With HSE06 + spin-orbit coupling, we obtain for p-type conduction in TiAgLaO4 in P4/nmm a Seebeck coefficient at 900 K (doping 1e+18 per cm³) of 840 μV/K, a Seebeck coefficient at 900 K (doping 1e+19 per cm³) of 642 μV/K, a Seebeck coefficient at 900 K (doping 1e+20 per cm³) of 444 μV/K and a Seebeck coefficient at 900 K (doping 1e+21 per cm³) of 251 μV/K. With r2SCAN + spin-orbit coupling, we obtain for MnCo2Na2O6 in C2/m an orbital moments (spins along [0.97 0 1], Co) of 0.003 μB, an orbital moments (spins along [0.97 0 1], Mn) of -0.013 μB, an orbital moments (spins along [1 0 −0.63], Co) of 0.000 μB and an orbital moments (spins along [1 0 −0.63], Mn) of -0.012 μB. Calculations on TaFe6P4 in P-6m2 with r2SCAN + spin-orbit coupling yield an orbital moments (spins along c, Ta) of -0.016 μB. With r2SCAN+rVV10, we obtain for BSeF in P3m1 (at 300 K) a lattice thermal conductivity (c) of 1.7 W/(m K). Calculations on Sr2Au3Ga4Si2 in Cmmm with r²SCAN yield a field gradient's asymmetry (Si) of 0.00. With r2SCAN + spin-orbit coupling, we obtain for Al3Rh4Fe in P4/mmm an orbital moments (spins along c, Fe) of 0.065 μB, an orbital moments (spins along c, Rh) of 0.015 μB, an orbital moments (spins along a, Fe) of 0.046 μB and an orbital moments (spins along a, Rh) of 0.016 μB. Calculations on SrMo2O11Se2 in P-1 with r2SCAN+rVV10 and r2SCAN yield a hole polaron mass of 10 m_e. With r2SCAN + spin-orbit coupling, we obtain for As2TeSe2 in C2/m (remark: The undoped crystal's own electrons and holes change the coefficient by 10 μV/K or more up to 10¹⁸ per cm³ at 600 K and up to 10¹⁹ at 900 K, and the second set's often at heavier doping and lower temperature too. Those values, of which some even have their sign reversed, hang on the gap, and on giving electrons and holes the same relaxation time. r2SCAN usually makes a gap too narrow. HSE06 gives these bands a gap of 0.91 eV) a undoped conductivity over relaxation time (third, 300 K) of 1.4e-06 ×10¹⁸ per Ω m s.